{"compound": "Tm4GaS2 (thulium gallium sulfide)", "space_group": "Cmcm, No. 63", "method": "r2SCAN", "ρ [g cm⁻³]": 8.51, "formation energy with respect to competing phases [meV per atom]": 4, "density of states at the Fermi level [per eV per atom]": 0.53}
{"compound": "Hg2CdTe3", "space_group": "Cc", "system": "temperature: 600, bands: hse06, doping: 19", "method": "Boltzmann transport at a constant relaxation time (r2SCAN's bands fitted to HSE06's, with spin-orbit coupling)", "Seebeck coefficient at 600 K and a hole concentration of 10¹⁹ cm⁻³ in the constant relaxation time approximation [uV/K]": 301, "conductivity mass of holes (p = 10¹⁹ cm⁻³, T = 600 K) [m₀]": 0.48, "Nv*K* (p-type, 10¹⁹ cm⁻³, 600 K)": 1.6, "(S²σ)_max for hole doping (CRTA, τ = 10 fs, T = 600 K) [μW/(cm K²)]": 13.1, "best-axis power factor S²σ at optimal hole doping at 600 K for a relaxation time of 10 fs [μW/(cm K²)]": 13.2, "peak σS² along the most favourable axis relative to σS² along the least favourable axis at equal p-type doping (600 K)": 1.0}
{"compound": "Sr3P2O2S6", "space_group": "P-3, No. 147", "method": "HSE06", "cell volume per atom [Å³/atom]": 22.9}
{"compound": "Ba3Ru2TaO9 (barium ruthenium tantalum oxide)", "space_group": "P6_3/mmc, No. 194", "method": "r2SCAN", "remark": "the magnetic order is undecided", "site magnetic moment (max.) [μB]": 0.26, "magnetisation μ0M [T]": 0.06, "magnitude of the spin polarisation of the Fermi-level density of states [%]": 88, "ferromagnetic stabilization energy relative to the lowest competing magnetic order [meV per magnetic atom]": 1}
{"compound": "Co2As2O5", "space_group": "P-1", "method": "r2SCAN+U", "remark": "the magnetic order is undecided", "magnetic moment [Bohr magnetons per atom]": 0.33}
{"compound": "Pd13Te2 (palladium telluride)", "space_group": "C2/m, No. 12", "method": "r2SCAN", "magnetic moment [Bohr magnetons per atom]": 0.00}
{"compound": "(110) Cs2HgAsBr6 surface", "space_group": "Fm-3m, No. 225", "method": "r2SCAN+rVV10", "electron work function [eV]": 4.98}
{"compound": "Sc3Ir4Al", "space_group": "Pmmm", "system": "(010) surface", "method": "r2SCAN", "surface energy per unit area [J m-2]": 2.15}